Task: estimate the r2SCAN+rVV10//rev-vdW-DF2 result for SiH3SiH2 on Si-terminated tetragonal MoSi2(112) with 5.6 preadsorbed I atoms per nm² (lateral cell area: 1.24 nm²) (remark: the same calculation in rev-vdW-DF2 missed its lab check on clean surfaces; the surface itself rearranges; the layer rearranges into a higher form than its reference, and a lower one may exist; the search may have missed a lower arrangement of the layer).
Answer: E_form using SiH4 gas and H2 gas as references -0.26 eV and ΔE_ads relative to the clean surface (positive = weaker adsorption) 0.70 eV

Q: What does RPBE on r2SCAN geometries give for vacancy-assisted tin migration in molybdenum phosphide (MoP) (space group P-6m2) (Mo sublattice, paired with V_Mo, rich limits at the elemental references or the onset of spontaneous vacancy formation, other compounds not considered) (remark: the same calculation in r2SCAN missed its lab check; a structure wasn't relaxed in its final electronic state; an upper bound; diffusion in real samples may be far faster)?
A: The E_a for diffusion, equilibrium c_v, Mo-rich is 5.18 eV and the E_a for diffusion, equilibrium c_v, P-rich is 3.93 eV.

Q: What does r2SCAN ΔSCF on r2SCAN+rVV10 geometries give for a surface O atom (bonded to 4 Ga; 1.6 Å below the adsorbate-free surface's top heavy atom) beside intact adsorbed MoF6 on bare β-Ga2O3(010) (coverage 0.73 per nm²) (remark: its lab check passed, but had no case like this; the surface is metastable, as it has a lower form; partly dissociated, with a bond stretched by over 18%; at best metastable, as a reacted form is lower; a bond of the surface opens)?
A: The binding energy E_b of the oxygen 1s level with respect to the vacuum level of the surface without adsorbates (calibrated to one measured line) is 536.76 eV, the O 1s CLS relative to the substrate component is 0.42 eV, the initial-state part of BE(O 1s) − BE(substrate O 1s) is 0.66 eV and the O 1s core-level shift from the substrate line (final-state part only) is -0.24 eV.

Task: estimate the DFT-r2SCAN result for a pair of nitrogen interstitials in molybdenum (Mo) (space group Im-3m) (separated by 3.68 Å, 1 host atom adjacent to both, 6 Mo around each N, 108-site supercell).
Answer: relaxation volume difference ΔΩ_rel (pair minus sum of isolated defects) -0.3 Å^3, greatest distance moved by a host atom 0.39 Å, lower of the 2 different partial charges on nitrogen from Bader analysis -1.52 e, q_Bader(N), higher of 2 distinct values -1.51 e, shorter of the 2 distinct N–Mo nearest-neighbour distances 1.93 Å and minimum N–Mo separation (largest of its 2 different values) 1.95 Å

Q: What does DFT-r2SCAN give for an O atom (bonded to 2 In, 1 Ga and 1 Zn; 3.80 Å from the defect) at an O vacancy with one H 4.3 Å away (charge +1; as H on metal; the missing O was bonded to 2 In and 1 Ga; the metals nearest to the vacant site are Ga at 1.9 Å, In at 2.4 Å, In at 2.9 Å, Zn at 3.3 Å and Zn at 4.0 Å) in low-density non-crystalline InGaZnO4 (mass density 4.75 g/cm³) (remark: not checked against measurements; a learned potential made the glass; without the cell's charged background, about 0.2 eV higher per unit of positive charge; with the core hole its sign may differ)?
A: The initial-state chemical shift of the O 1s binding energy from its mean in the defect-free film is 0.86 eV and the change in the atom's initial-state O 1s binding energy on introducing the defect is 0.14 eV.

Q: What does DFT-HSE06 give for O on N's site with added H near the interface of Al2O3 on Al0.25Ga0.75N(0001) (interface 1 (Al2O3 on Ga-polar Al0.25Ga0.75N(0001)), 3.6 Å into the Al0.25Ga0.75N) (remark: one site in one model; the passivant doesn't stay bonded at the defect; not checked against measurements)?
A: The energy required to remove the H atom to a free neutral atom at fixed defect charge +1 is -0.60 eV.

Task: estimate the DFT-r2SCAN result for an O atom (bonded to 1 In, 1 Ga and 1 Zn; 3.38 Å from the defect) at an O vacancy holding one H (charge -1; as H on metal; the missing O was bonded to 2 In and 1 Ga; nearest metals In at 2.0 Å, Ga at 2.2 Å, In at 2.3 Å, In at 3.4 Å and Ga at 3.6 Å) in amorphous mixed oxide of indium, gallium and zinc in the atomic proportions 3:1:1 (remark: such values missed their lab check; a learned potential made the glass; metals trap two of the electrons, and in HSE06 such forms are almost never as stable as charge +1).
Answer: C_Q (e²qQ/h) of ¹⁷O 5.29 MHz and electric field gradient asymmetry parameter 0.76

Q: What does PBEsol on HSE06 geometries give for F on O's site in ZrSiO4 (space group I41/amd) (charge 0, spin 1/2, about Cs symmetry, nucleus: Zr with 8 O at 2.12 to 2.31 Å, 3.63 Å from the atom with the most spin) (remark: hardly checked against measurements for such a metal; this charge is never the stable one; the orbital term is left out, and may be large; the isotropic part lacks core polarization)?
A: The anisotropic component (A∥ − A_iso)/2 of the ⁹¹Zr hyperfine tensor is -0.65 MHz.

Task: estimate the LAK on r2SCAN geometries result for an O atom (bonded to 2 In and 2 Zn; to 2 In and 1 Zn without the defect; 3.36 Å from the defect) at interstitial H (charge -1; as a hydroxyl; nearest metals In at 2.7 Å, Zn at 2.7 Å, Zn at 2.7 Å, Ga at 2.9 Å and Zn at 3.0 Å) in amorphous mixed oxide of indium, gallium and zinc in the atomic proportions 2:1:2 (remark: such values missed their lab check; a learned potential made the glass; metals trap two of the electrons, and in HSE06 such forms are almost never as stable as charge +1; includes a lasting rearrangement of the glass).
Answer: C_Q (e²qQ/h) of ¹⁷O 2.69 MHz

Q: What does r2SCAN-D4/SMD//B3LYP-D4 with no outer waters give for the complexation of aqueous [ReO3(OH)(H2O)] by C6H8O7 to form [ReO2(C6H6O7)(OH)(H2O)] with loss of H2O (ligand, in any protonation state: citrate) (remark: not checked against measurements, and ωB97M-V/SMD's mean absolute error on binding constants is 9.3 log units)?
A: The log_10 K (25 °C) is 0.0.

Q: What does DFT-r2SCAN give for interstitial sodium at an a-type threading edge dislocation (TED) in gallium nitride (GaN) (space group P6_3mc) (Burgers vector 1/3⟨11-20⟩, line along [0001], glide plane (1-100), core structure: 5/7 ring, one defect per 10.4 Å of line) (remark: this method missed its lab check in Si)?
A: The dislocation binding energy for a Fermi level 1.14 eV above the valence band maximum, positive if attractive is 3.33 eV and the dislocation binding energy for a Fermi level 1.99 eV above the valence band maximum, positive if attractive is 4.20 eV.

Task: estimate the LAK on r2SCAN geometries result for an O atom (bonded to 2 In, 1 Ga and 1 Zn at 1.86 to 2.19 Å) in amorphous mixed oxide of indium, gallium and zinc in the atomic proportions 4:1:1 (pristine, quenched model 7) (remark: such values missed their lab check; a learned potential made the glass).
Answer: C_Q (e²qQ/h) of ¹⁷O 2.72 MHz

Q: What does DFT-r2SCAN give for an extra Co atom in hydrogenated amorphous carbon (a-C:H) with 36% H (charge 0, mean over cells' lowest sites) (remark: not checked against measurements; the glass is a bond-switching model; charge or spin leaves the guest in some cells; the glass settled further in some cells)?
A: The solution energy referenced to bulk Co is 1.51 eV and the solution energy referenced to the isolated Co atom is -3.11 eV.

Task: estimate the rev-vdW-DF2 result for splitting of chemisorbed CH3CH(CH3)NCHCH3 into adsorbed CH3CH(CH3)NCCH3 and a hydrogen adatom on Al-terminated NiAl(100) (remark: not checked against measurements).
Answer: ΔE of reaction with adsorbates at infinite separation -0.13 eV

Task: estimate the r2SCAN ΔSCF result for a Zn atom (with a share of the trapped electrons; neighbours O at 1.99, 2.05 and 2.17 Å; nearest metal Zn at 2.42 Å; 4.03 Å from the defect) at interstitial H (charge -1; as a hydroxyl; nearest metals Zn at 2.5 Å, Zn at 2.5 Å, Zn at 3.3 Å, Zn at 3.4 Å and Zn at 3.6 Å) in amorphous Ga-Zn oxide (Ga:Zn = 1:5) (remark: not checked against measurements; a learned potential made the glass; it may ionize in a larger cell; metals trap two of the electrons, and in HSE06 such forms are almost never as stable as charge +1; without the cell's charged background, about 0.2 eV higher per unit of positive charge).
Answer: Zn 2p core-level shift (CLS) from the mean Zn binding energy in the pristine film -0.36 eV

Task: estimate the DFT-HSE06 result for the complex formed by substitutional arsenic and substitutional magnesium in diamond (carbon) (charge 0, spin 1/2, about C3v symmetry, nucleus: Mg with 9 C at 1.82 to 2.19 Å and 1 As at 2.19 Å, part of the defect, 2.19 Å from the atom with the most spin) (remark: the isotropic part lacks core polarization).
Answer: smallest-magnitude principal value of the ²⁵Mg hyperfine tensor -35.7 MHz, ²⁵Mg A-tensor eigenvalue ranked second by absolute value -35.7 MHz and largest-magnitude principal value of the ²⁵Mg hyperfine tensor -35.9 MHz

Q: What does r2SCAN+rVV10 give for interstitial N in rhombohedral Bi2Te3 (space group R-3m)?
A: The closest nitrogen–tellurium distance, charge state 0 is 2.00 Å and the closest nitrogen–tellurium distance, charge state -1 is 2.06 Å.

Q: What does RPBE//r2SCAN+rVV10 give for the etch step F(g) → F (on its neighbour Si), with the surface's Si-Si parted (the first reaction of F• near the Si-Si back bond of (*Si)2(*SiH)SiF) on silicon (100)-(2×1) with a single hydrogen on each dimer atom (A = 1.18 nm² per surface cell) (remark: not checked against measurements; its electronic state is in doubt)?
A: The reaction energy ΔE_r from the isolated reactants to the product is -3.12 eV.

Task: estimate the DFT-r2SCAN result for Mg diffusion along the Σ5 (210)[001] symmetric tilt grain boundary in fcc Ir (remark: this method missed its lab check).
Answer: sum of migration energy along [001] and any defect formation energy 2.97 eV, sum of migration energy along [1-20] and any defect formation energy 3.25 eV, activation energy in the easiest direction minus the bulk value -1.29 eV and lowest grain-boundary diffusion activation energy relative to bulk, including the segregation energy -1.81 eV

Task: estimate the r2SCAN+rVV10 result for a shorted metal-ferroelectric-metal structure of Pca2_1 Hf0.5Zr0.5O2(001) with O-terminated IrO2(100) as top and bottom electrodes (8 cation planes thick, ordered alloy, rutile IrO2 strained to fit the film, abrupt single-domain model, polarization counted from cubic fluorite, with 1/2 O removed and 1/2 F added for each outermost cation at its top interface, polarized toward the top interface, planes counted from the interface that the polarization points away from) (remark: not checked against measurements; an electrode reconstructed; the film became distorted at an interface).
Answer: electronic density of states D(E_F) in cation layer 7 0.0017 per eV per cation and electronic density of states D(E_F) in cation layer 8 0.034 per eV per cation

Task: estimate the DFT-r2SCAN result for dissolved Zn in Mo3Al (space group Pm-3n) (rich limits set by the pure elements or spontaneous vacancies, ignoring other compounds) (remark: this method missed its lab check; this route is in doubt).
Answer: Mo-rich equilibrium activation enthalpy of diffusion via V_Mo, with its most stable site as the zero of energy 7.62 eV and equilibrium E_a for Mo-vacancy-assisted diffusion from the ground-state site, Al-rich 5.91 eV

Q: What does DFT-HSE06 give for an As vacancy near the interface of pseudomorphic In0.5Al0.5As on In0.5Ga0.5As(001) (2.2 Å into the In0.5Al0.5As from interface 1, at a site bonded to 2 Al + 2 In, Fermi level at the VBM of In0.5Ga0.5As, against grey As) (remark: one site in one model; the defect moves or rebonds away from this site; not converged with the cell's size; not checked against measurements)?
A: The formation energy, charge state -3 is 6.45 eV.

Q: What does r2SCAN+rVV10 give for the Rh(100) surface carrying 20.9 adsorbed hydrogen atoms per nm², with no termination before adsorption (A = 1.15 nm² per surface cell) (remark: from a provisional projection; its electronic state is in doubt; r2SCAN+rVV10's magnetism here may be an artefact)?
A: The average ICOHP of the H-Rh bonds for added H coordinated to 2 Rh is -2.13 eV and the average H–Rh ICOBI of added H atoms coordinated to 2 Rh is 0.33.

Q: What does DFT-r2SCAN give for the complex formed by aluminum on the silicon site and aluminum on the silicon site in hafnium silicate (HfSiO4) (space group I4_1/amd) (lowest-energy structure taken separately for each charge) (remark: not checked against measurements)?
A: The Ω_rel at q = 0 is 8.4 Å^3, the formation energy sensitivity to equibiaxial tensile strain in the (001) plane for the defect with charge 0, ∂E_form/∂ε is -31 meV/%, the dE_f/dε for uniaxial stress ∥ [100] (ε > 0 in tension, q = 0, min. over orientations) is -33 meV/% and the maximum ∂E_form/∂ε over orientations, uniaxial tension along [100] with lateral relaxation, charge state 0 is 4 meV/%.

Q: What does r2SCAN+rVV10//rev-vdW-DF2 give for the reaction Ni(acac)* + H* → Ni* + Hacac* on Ni/Si-terminated NiSi(010) (axes b < a < c) (Hacac: acetylacetone (enol), acac: acetylacetonate) (remark: the same calculation in rev-vdW-DF2 missed its lab check; the saddle is only one stage's, and another may be higher; DFT didn't follow the whole path)?
A: The activation barrier with respect to the separately adsorbed reactants is 1.51 eV.

Q: What does PBE0-D3(BJ) on r2SCAN+rVV10 geometries give for the reaction Si-O + H2 → Si-H + H-O of one molecule with one Si-O bond in Al2SiO5 in the amorphous state (for cleavage of an individual 1.57 Å Si–O bond chosen for a low-lying transition state, target Si bearing 4 O, departing O shared by 1 Si and 1 Al, bridging angle 121°) (remark: a learned potential made the glass; the attacked bond doesn't fully break)?
A: The calculated electronic gap of the cell at k = 0 in the transition state (TS) is 5.75 eV and the calculated zone-centre energy gap of the cell at the product geometry is 6.54 eV.

Q: What does r2SCAN+rVV10 give for anatase TiO2 co-doped with 1 P on Ti and 1 N on O sites per 16 formula units (most stable configuration found, fully relaxed cell, P1 symmetry, ideal anatase axes with a ≤ b) (remark: this method missed its lab check; the cell is polar, so this may be a frozen ferroelectric's response)?
A: The soft-mode frequency (E ∥ a) is 268 cm⁻¹, the wavenumber of the soft transverse optical phonon polarised along b is 233 cm⁻¹, the soft-mode wavenumber along c is 327 cm⁻¹, the fractional soft-mode contribution to ε_ion along a is 0.10, the soft-mode fraction of the ionic dielectric tensor component ε_ion,bb is 0.12 and the c-axis soft-mode contribution normalized to the c-axis ionic dielectric constant is 0.15.

Q: What does BEEF-vdW on rev-vdW-DF2 geometries give for an ordered monolayer of the carboxylic acid C13H23F3O2 (R-COOH → RCOO* + H*, R = 12,12,12-trifluorododecyl, H* on a surface anion) on clean TiO2 anatase (101) (Γ = 3.45 molecules nm⁻², 2/cell) (remark: this kind of calculation missed its lab check; such changes were mostly too negative)?
A: The work function shift ΔΦ on coating (vacuum-level step, excluding band bending) is -0.26 eV.

Task: estimate the DFT-r2SCAN result for the complex formed by silicon on the yttrium site and zirconium on the yttrium site in cubic yttrium oxide (space group Ia-3) (charge -1, C1 symmetry, atom: the defect's Si, with 2 O as neighbours).
Answer: ω_E (stiffest axis, all other atoms clamped) 489 cm⁻¹, middle principal Einstein frequency of the atom with the rest of the lattice held fixed 417 cm⁻¹ and Einstein-oscillator wavenumber ν̃_E for one atom vibrating along its axis of smallest force constant in an otherwise rigid lattice 214 cm⁻¹

Task: estimate the DFT-HSE06 result for the complex formed by chlorine on the oxygen site and silicon on the aluminum site in α-alumina (space group R-3c) (charge +1, spin 1/2, about C1 symmetry, nucleus: O with 3 Al at 1.80 to 1.94 Å, 2.42 Å from the atom with the most spin) (remark: this charge is never the stable one).
Answer: a_iso(¹⁷O) -70.8 MHz, anisotropic ¹⁷O hyperfine coupling constant b (A∥ = a + 2b) -11.0 MHz, quadrupolar coupling constant χ of oxygen-17 2.39 MHz, asymmetry parameter η 0.76, N↑ − N↓ in the atom's Voronoi cell 0.082 electrons and s-orbital spin population in the atom's PAW sphere 0.008 electrons

Q: What does ωB97X-D3(BJ) give for an intermediate in the gas-phase ligand metathesis TaHI4 + BH3 → TaH2I3 + BH2I (in the singlet state, with the new bonds and those yet to be cleaved)?
A: The entropy minus the summed entropies of the isolated reactants, all at 1 bar and 298 K is -153.2 J/(mol K), the Ta–B distance for the extra bond between the two reactants is 2.33 Å, the Mayer bond order of the extra tantalum–boron bond connecting the two reactant fragments is 0.42, the Ta–H distance for the extra bond between the two reactants is 2.11 Å, the Mayer bond order of the extra tantalum–hydrogen bond connecting the two reactant fragments is 0.24 and the Hirshfeld partial charge summed over the first reactant's atoms is 0.11 e.

Q: What does DFT-r2SCAN give for an extra Ni atom in porous organosilicate glass (SiCOH) with two methyl groups to three Si (q = 0, average of the lowest-energy sites of the cells) (remark: the glass is a bond-switching model)?
A: The Ni Bader charge is 0.09 e and the total spin moment M_tot is 0.0 μB.